First-principles data

When the aqueous cleavage of the Si-O bond of Si(OH)F2-OSiH3 (a cluster model of SiO2) by H3PO4 with H3O⁺ (3 further explicit waters, etchant at 1 mol/L, its parts already together, associative path) is calculated with ωB97M-V/SMD//B3LYP-D4 (remark: this method missed its lab check), the Gibbs energy of the product complex relative to the separated reactants (25 °C) is 39.4 kJ/mol.
When an O atom (bonded to 1 Ga and 3 Zn at 1.92 to 2.04 Å) in amorphous Ga-Zn oxide (Ga:Zn = 1:2) (defect-free, quenched sample 2) is calculated with HSE06 on r2SCAN geometries (remark: such values missed their lab check; a learned potential made the glass), the quadrupole coupling C_Q of ¹⁷O is 2.22 MHz.
When a Si dangling bond (backed by two O and one Si) with added O near the interface of SiO2 on Si(110) (1.4 Å into the amorphous SiO2 from interface 1) is calculated with r²SCAN (remark: one site in one model; the site was built around H, so may be tight; a lower structure may be missing; the passivant also bonds to other atoms; not checked against measurements), the binding energy (positive if bound) relative to a free O atom (charge -1 before and after) is 8.61 eV, the binding energy (positive if bound) relative to a free O atom (Fermi level at the VBM of Si) is 7.07 eV, the binding energy (positive if bound) relative to a free O atom (Fermi level at mid-gap of Si) is 7.74 eV and the binding energy (positive if bound) relative to a free O atom (Fermi level at the CBM of Si) is 8.12 eV.
We ran G0W0 from r2SCAN + r2SCAN relaxation energies on substitutional Ir on the Ta site in B-ditantalum pentoxide (C2/c) (remark: spin-orbit coupling matters here, and is left out; less sure for a partly filled d or f shell; the carriers may be the host's own; a charge may not be stable; the host's gap is unsure; a doubtful quasiparticle; not converged with the cell's size; not checked against measurements) and found that its transition level above valence band (+4/+3) is 0.27 eV.
When gaseous SiCl2Br (name: bromodichlorosilyl radical) is calculated with CCSD(T)//ωB97X-D3(BJ) (remark: not checked against measurements), the vertical ionization energy is 8.95 eV, the vertical electron affinity is 2.00 eV, the adiabatic electron affinity is 2.99 eV and the anion vertical detachment energy is 3.80 eV.
We ran a collision-limit estimate on ωB97M(2)//PBE0-D3(BJ) on the gas-phase reaction Ru(thd)2(CO)2 → Ru(thd)(CO)2 + thd (thd: 2,2,6,6-tetramethyl-3,5-heptanedionato) (remark: not checked against measurements) and found that its log10 of an upper bound on the high-pressure rate constant in s⁻¹ (200 °C) is -16.7, its log10 of an upper bound on the high-pressure rate constant in s⁻¹ (300 °C) is -9.8 and its log10 of an upper bound on the high-pressure rate constant in s⁻¹ (400 °C) is -5.0.
When titanium(III) nitride (Fm-3m) (in uniaxial strain normal to (111), lateral lattice held) is calculated with RPBE (remark: not checked against measurements; in r2SCAN an instability sets in before the peak), the ideal strength in uniaxial strain (first peak of the true stress) is 89.8 GPa and the engineering tensile strain at the peak stress is 45 %.
We ran DFT-LDA on tetragonal (P42/nmc) Hf0.25Zr0.75O2 with Ce on 3.12% of the cation sites (stress-free, one quasi-random Zr24Hf7CeO64 cell) (remark: the same calculation in r2SCAN+rVV10 missed its lab check) and found that its energy relative to the polar Pca21 phase is 15.2 meV per formula unit.
We ran r2SCAN+rVV10 on tetrakis(dimethylamido)zirconium adsorbed on a full inhibitor layer of acetic acid (bound by AcOH → C2H3O2* + ½ H2; 6.7 per nm²) on bare Cu(111) surface (1.48 nm² cell) and found that its shortest distance from the molecule's H to an inhibitor's H is 2.24 Å, its height of the precursor's Zr above the undisturbed layer's top heavy atom is 3.7 Å and its net Bader charge of the adsorbed molecule is 0.02 e.
When an O atom (bonded to 1 Ga and 2 Zn; 1.73 Å from the defect) at interstitial H (charge +1; as a hydroxyl; nearest metals Ga at 2.3 Å, Zn at 2.4 Å, Zn at 2.5 Å, Ga at 2.6 Å and Zn at 3.2 Å) in amorphous InGaZnO4 generated with a cooling rate of 3 K/ps is calculated with LAK on r2SCAN geometries (remark: such values missed their lab check; a learned potential made the glass), the quadrupole coupling C_Q of ¹⁷O is 4.00 MHz.
When (CH2SiH3)2 → SiH3CH2CH2 + SiH3 (gas phase) (parent molecule: 1,4-disilabutane) is calculated with r2SCAN-D4//ωB97X-D3(BJ) (remark: not checked against measurements), the bond dissociation energy at 0 K is 3.16 eV.
We ran r2SCAN on HSE06 geometries on an Al monovacancy adjacent to substitutional C on the N site in aluminium nitride (charge -1, spin 1/2, about Cs symmetry, nucleus: Al with 4 N at 1.80 to 1.91 Å, 3.79 Å from the atom with the most spin, mean of 2 alike) (remark: this charge is never the stable one) and found that its quadrupole coupling eQVzz/h of ²⁷Al is -7.82 MHz and its net spin on the atom (in its Voronoi cell) is -0.001 electrons.
When an O vacancy with added S near the interface of amorphous Al2O3 on amorphous InGaZnO4 (1.5 Å into the amorphous InGaZnO4 from interface 1) is calculated with r²SCAN (remark: one site in one model; a nearby site is lower; a lower state of another sort isn't counted; a lower structure may be missing; not checked against measurements), the binding energy (positive if bound) relative to a free S atom (charge +2 before and after) is 2.95 eV, the binding energy (positive if bound) relative to a free S atom (Fermi level at the VBM of amorphous InGaZnO4) is 2.95 eV, the binding energy (positive if bound) relative to a free S atom (Fermi level at mid-gap of amorphous InGaZnO4) is 2.95 eV and the binding energy (positive if bound) relative to a free S atom (Fermi level at the CBM of amorphous InGaZnO4) is 4.08 eV.
We ran r2SCAN on r2SCAN+rVV10 geometries on a Cl atom (bonded to Mo; accepting 2 H bonds from O; one of 4 alike) of intact adsorbed MoOCl4 on amorphous Al2O3 bearing 7.2 OH groups per square nanometer (coverage 0.90 per nm²) (remark: one small patch, and a learned potential made the glass; the surface is metastable, as it has a lower form) and found that its Bader charge of Cl (ground state) is -0.49 e and its range of the initial-state Cl 2p3/2 shifts over the like atoms (highest less lowest) is 0.22 eV.
When an intact N2 molecule in the interstitial space of amorphous In–Ga–Zn oxide (In/Ga/Zn = 2/1/2) (at a site beside a void where it rests at charge 0 as an N2 molecule, with N bonded to no metal, and N bonded to no metal, Fermi level at the conduction band minimum, against N2 gas) is calculated with HSE (remark: a learned potential made the glass; not checked against measurements; without dispersion; one site in one model), the formation energy (charge 0) is 0.45 eV.
When ZrCp(NMe2)3 adsorbed on Ge(100)-(2×1), with one Cl on each dimer atom (coverage 0.78 per nm², reacted: split into ZrC9H17N2Cl (with Cl from the surface, unbound) and C2H6N (on Ge), 1 Zr-N bond opened) is calculated with RPBE-D3//r2SCAN+rVV10 (remark: not checked against measurements; other products may be lower), the reactive adsorption energy from the gas (negative if exothermic) is -1.25 eV.
We ran r2SCAN ΔSCF on r2SCAN+rVV10 geometries on a Si atom (in CH3Cl2Si; bonded to C and 2 Cl, and to Co of the surface) of reacted SiMeCl3 (split into CH3Cl2Si (on Co and Si) and Cl (on Co and Si)) on bare CoSi2(111), ending in a Si-Co-Si trilayer (coverage 0.91 per nm²) (remark: its lab check passed, but had no case like this; other products may be lower) and found that its core-level Si 2p3/2 binding energy (from the Fermi level, calibrated to one measured line) is 101.03 eV, its core-level Si 2p3/2 binding-energy shift (relative to the substrate's own line) is 1.64 eV, its initial-state part of the Si 2p3/2 shift (relative to the substrate's own line) is 1.00 eV and its final-state (screening) part of the Si 2p3/2 shift (relative to the substrate's own line) is 0.64 eV.
When ZrO2 with the monoclinic P21/c structure and dual cation substitution by Ga (12.5%) and Nb (12.5%) (stress-free, one quasi-random Zr24Ga4Nb4O64 cell) is calculated with GGA-PBEsol, the mean static permittivity (at fixed strain) is 22.6, the lowest principal static permittivity (at fixed strain) is 18.6, the middle principal static permittivity (at fixed strain) is 23.4 and the highest principal static permittivity (at fixed strain) is 25.8.
We ran HSE on F on O's site next to a vacancy of O in monoclinic HfO2 (P21/c) (on the O site with 3 Hf neighbours at a mean 2.08 Å and the O site with 3 Hf neighbours at a mean 2.08 Å, net spin 0 μB at charge +3 and 1 μB at charge +2) (remark: the pair isn't bound at some charges) and found that its transition level above valence band (+3/+2) is 3.50 eV and its transition level below conduction band (+3/+2) is 2.22 eV.
We ran r²SCAN on Si impurity at the (21-31) twin boundary of hcp Ru (substituting for Ru 0.9 Å from the boundary plane, one solute atom per 0.93 nm²) (remark: this method missed its lab check) and found that its segregation energy from a substitutional site in bulk Ru (negative if bound) is -1.10 eV.
When the dissociation of gaseous GeS into Ge and S atoms is calculated with B2GP-PLYP-D3(BJ)//ωB97X-D3(BJ) (remark: not checked against measurements; an atom's spin-orbit lowering may be too small), the bond dissociation energy at 0 K is 5.61 eV.
When gaseous Hf(MeCp)(NMe2)⁻ (doublet, anion of: (dimethylamido)(methylcyclopentadienyl)hafnium) is calculated with r2SCAN-D4//ωB97X-D3(BJ), the electronic energy of the quartet relative to the doublet is 0.23 eV.
We ran r2SCAN+rVV10 on B-doped layered hexagonal GaN (16.7% of cation sites, layers held flat) (clamped to the wurtzite phase's (0001) plane at +1% biaxial strain, one quasi-random Ga40B8N48 cell) (remark: not checked against measurements) and found that its energy relative to the wurtzite film is 393.7 meV per formula unit.
When interstitial Ru in amorphous Y2Si2O7 (charge 0, mean over cells) is calculated with r2SCAN+rVV10 on r2SCAN geometries (remark: not checked against measurements; a learned potential made the glass; a saddle is unconfirmed), the barrier to migrate 10 Å from its lowest site is 2.68 eV.
When the gas-phase reaction C6H5NH2 + Si(O)(OSiH3)2 → Si(OH)(OSiH3)2(NHC6H5) (second reactant: a molecular model of a silanone, which is an Si=O; surface modeled: silica) is calculated with ωB97X-D3(BJ), the Hirshfeld charge on the Si at the reaction site in the product is 0.58 e.
When the reaction C (second layer) + Si (top layer) → C (top layer) + Si (second layer) (direct exchange between the top two layers; the two bonded atoms swap places directly, with no adatom or vacancy to help) on bare Si(001)-(2×1) surface, biaxial strain −3.0% (2.22 nm² cell) is calculated with RPBE//r2SCAN+rVV10 (remark: not checked against measurements; a bare dimer is flat rather than buckled in some state), the activation barrier is 2.74 eV and the reverse barrier is 2.75 eV.
We ran rev-vdW-DF2//r2SCAN+rVV10 on the reaction H* + H* → H2(g) (recombinative desorption) at the two atoms of one dimer (Si-H and Si-H) on otherwise adsorbate-free Si0.25Ge0.75(001) 2×1 surface, epitaxially strained to Si (−3.0%) (2.36 nm² cell) (remark: not checked against measurements; one random arrangement of the alloy) and found that its reaction energy (to the separated products) is 1.66 eV, its reaction energy (to the adsorbed products, before desorption) is 1.59 eV and its desorption energy of the gaseous product is 0.07 eV.
When Mo(NH3)Cl* dissociation to Mo(NH2)Cl* and H* on the Mo/N termination of β-Mo2N(001) is calculated with RPBE//rev-vdW-DF2, the activation barrier from the adsorbed reactant is 0.88 eV.
When an As DB [one Al, one Ga, one In back-bonded] near the Al2O3/As-terminated In0.5Ga0.5As(001) interface (1.0 Å into the In0.5Ga0.5As from interface 2, the lower As-terminated (001) face of In0.5Ga0.5As against Al2O3, total charge 0, reaction: As-H + H2O → As-OH + H2) is calculated with r2SCAN+rVV10 (remark: one path at one site in one model; an end point may not be fully relaxed; the path dips below its start; not checked against measurements), the energy of the initial state relative to the neutral passivated site alone and H2O in the gas is -0.40 eV.
We ran HSE on substitutional Ga on the Hf site in hafnium zirconate (Pc) (polar orthorhombic phase, Hf and Zr in alternate (001) planes, charge 0, spin 1/2, about C1 symmetry, nucleus: Zr with 7 O at 2.01 to 2.36 Å, 2.36 Å from the atom with the most spin) (remark: a lower, rearranged state exists) and found that its quadrupole coupling eQVzz/h of ⁹¹Zr is -47.3 MHz, its field-gradient asymmetry η is 0.36, its net spin on the atom (in its Voronoi cell) is -0.008 electrons, its net s spin on the atom (in its PAW sphere) is -0.001 electrons and its net d spin on the atom (in its PAW sphere) is -0.005 electrons.
We ran HSE on an O vacancy near the interface of Hf0.5Zr0.5O2/SiO2 on Si(001) (0.1 Å into the amorphous Hf0.5Zr0.5O2 from interface 3, the second interface of SiO2 with Hf0.5Zr0.5O2, at a site bonded to 1 Si + 1 Zr) (remark: one site in one model; this method missed its lab check) and found that its isotropic Si-29 hyperfine coupling of the atom with the most spin (charge state +1) is -1215.5 MHz.
We ran r²SCAN on the Al-doped Σ5 (210)[001] symmetric tilt grain boundary in bcc Mo (1.13 solute atoms per nm²) (remark: this method missed its lab check) and found that its segregation energy from its most stable site in bulk Mo (negative if bound) (most stable site) is -0.27 eV.